We ran r²SCAN on a MnMo$_{17}$N$_{36}$(111) slab (Cm, no. 8) (remark: may be polar) and found that its surface energy is 2.2 J/m2.
We ran DD-r²SCANH with spin-orbit coupling on As$_2$O$_3$ (P2$_1$, no. 4) and found that its excess of the least direct gap over the band gap by DD-r2SCANH is 0.12 eV.
When YThIr$_2$ (Amm2, no. 38) is calculated with r²SCAN, the magnetic moment is 0.0 μB/atom.
We ran GGA-PBEsol on As at infinite dilution in TaNb$_2$C$_3$ (C2/m, no. 12) and found that its heat of solution of As on C's site is 3.10 eV, its heat of solution of As on C's site at saturation is 3.53 eV and its change of volume by one atom of As on C's site is 12.9 Å³.
We ran HSE on KLaS$_4$ (P4/nbm, no. 125) and found that its calculated band gap is 2.3 eV.
We ran r²SCAN+rVV10 on Sc2GaTe (Cmcm) and found that its bulk modulus is 72 GPa.
We ran rev-vdW-DF2 on YGaI (P$\bar{3}$m1, no. 164) and found that its density is 5.54 g/cm³, its energy above competing phases is -62 meV/atom and its states at Fermi level is 0.22 per eV per atom.
We ran r²SCAN on the (010) surface of BaY2NiO5 (Immm) and found that its surface energy is 1.1 J/m2.
We ran r²SCAN+rVV10 on Na$_3$Mg$_2$SbS$_6$ (C2/m, no. 12) and found that its density is 3.01 g/cm³, its energy above competing phases is -18 meV/atom and its cohesive energy is 3.57 eV/atom.
When Sc$_2$(CN$_2$)$_3$ (R$\bar{3}$c, no. 167) is calculated with the study of doping limits (r²SCAN, against HSE06's band edges), the n-type doping limit below the conduction-band bottom is 0.68 eV and the p-type doping limit above the valence-band top is 1.84 eV.
When CdSnBiAs (Cc, no. 9) is calculated with r²SCAN+rVV10, the formation energy is 0.0 eV/atom.
When a neutral Ni monovacancy in FeNi$_4$Pt$_4$ (I4/mmm, no. 139) (Ni-rich) is calculated with r²SCAN, the formation energy is 1.5 eV.